A freestanding sheet of ordered In<sub>0.5</sub>Ga<sub>0.5</sub>Se was studied in HSE06@PBE (remark: doubtful), where its ionization energy equals 6.29 eV.

Within DFT-PBEsol, a sheet of ZrSSe (on the lattice of SnSSe) is found to have an ionization energy of 5.92 eV.

A freestanding sheet of ordered Hf<sub>0.5</sub>Zr<sub>0.5</sub>Se<sub>2</sub> was studied in HSE06@PBE, where its ionization energy equals 5.90 eV.

A freestanding sheet of SnGe<sub>5</sub>S<sub>3</sub>Se<sub>3</sub> was studied in PBE+SOC (remark: doubtful), where its ionization energy equals 4.38 eV.

A freestanding sheet of BiSbS<sub>3</sub> was studied in DFT (LDA) (remark: doubtful), where its ionization energy equals 6.18 eV.

Within HSE06@PBE, a freestanding sheet of ordered W<sub>0.5</sub>Mo<sub>0.5</sub>Se<sub>1.5</sub>Te<sub>0.5</sub> (uniaxial Δa/a<sub>0</sub> = +0.75%, with a the shortest lattice vector) (remark: doubtful) is found to have an ionization energy of 5.40 eV.

A freestanding sheet of ordered W<sub>0.5</sub>Mo<sub>0.5</sub>O<sub>3</sub> was studied in hybrid DFT (HSE06) (remark: doubtful), where its ionization energy equals 9.80 eV.

Within DFT (LDA), a freestanding sheet of ordered W<sub>0.5</sub>Mo<sub>0.5</sub>Te<sub>2</sub> (in-plane ε<sub>xx</sub> = ε<sub>yy</sub> = +2%) is found to have an ionization energy of 5.09 eV.